CaSb3O4Br3 [I4mm]; r2SCAN + spin-orbit coupling; SOC-induced valence-band spin splitting 0.00 meV; conduction-band spin splitting 0.00 meV
Ta4Nb4Rh intermetallic [I4/mmm]; r2SCAN; density of electronic states at εF 0.85 per eV per atom
C3H4AgN3 [Pna21]; r2SCAN+rVV10; bulk modulus K 32 GPa
Er3CuSiS7 [P63]; r2SCAN shifted to the HSE06 gap (remark: 4f levels left out); direct absorption edge (α = 1 μm⁻¹) 3.32 eV; computed absorption edge offset above Eg 0.48 eV; direct absorption edge (α = 10 μm⁻¹) 3.86 eV; direct absorption coefficient at 589 nm 0.00 per μm; theoretical maximum power conversion efficiency of a 0.5 μm thick solar cell from direct absorption 2.0 %
CaY2Ag [P4mm]; r2SCAN; atomic volume 30.4 Å3/atom
Ba2La4CuPtO10 [Cmmm]; r2SCAN; hole effective mass along the c axis 2.2 m_0; effective hole mass parallel to b 4.8 m_0; mh* along a 12 m_0
Hf2V3Fe intermetallic [P63/mmc]; r2SCAN; dNN(V–Fe) 2.52 Å; dNN(Hf–V) 2.90 Å
La2Rh4PtSb3 (lanthanum rhodium platinum antimonide) [P-4m2]; r2SCAN; interband imaginary permittivity ε″ at 3 eV 12; interband imaginary permittivity ε″ at 5 eV 8.7
Na3Li3MnBr8 (sodium lithium manganese bromide) [R-3m]; r2SCAN+U+rVV10; separation of the two highest valence bands in the VBM spin channel 0.14 eV
PrPt4B [P6/mmm]; r2SCAN; hyperbolic spectral bandwidth Δ(ħω) 0.00 eV; average interband dielectric loss factor ε″ over the 800–2500 nm band 39
Rh5Sn3 intermetallic [Pbam], 119Sn Mössbauer spectrum; r2SCAN; mean isomer shift δ with respect to CaSnO3 or SnO2 1.40 mm/s
Ho2HfS5 (holmium hafnium sulfide) [Pnma]; HSE06 (remark: 4f levels left out); computed smallest direct gap 2.03 eV; computed band-gap energy (incl. SOC) 1.98 eV; computed direct gap Eg,dir with spin-orbit coupling included 1.98 eV
Y2MgPt2 intermetallic [P4/mbm]; r2SCAN; average QTAIM charge of Y 1.71 e; average QTAIM charge of Mg 1.18 e; average QTAIM charge of Pt -2.30 e
Pd8In2As (palladium indium arsenide) [Immm]; r2SCAN; optical absorption per unit volume of a small spherical particle in water between 400 and 700 nm 21 μm²/μm³; optical absorption per unit volume of a small spherical particle in water between 700 and 1350 nm 5.2 μm²/μm³
PtAsTe4 [C2/m]; r2SCAN+rVV10; optical absorption per unit volume of a small spherical particle in water between 400 and 700 nm 12 μm²/μm³; optical absorption per unit volume of a small spherical particle in water between 700 and 1350 nm 2.8 μm²/μm³
Sr3LaCo2Ta2O12 [P1]; r2SCAN+U; atomic volume 12.7 Å3/atom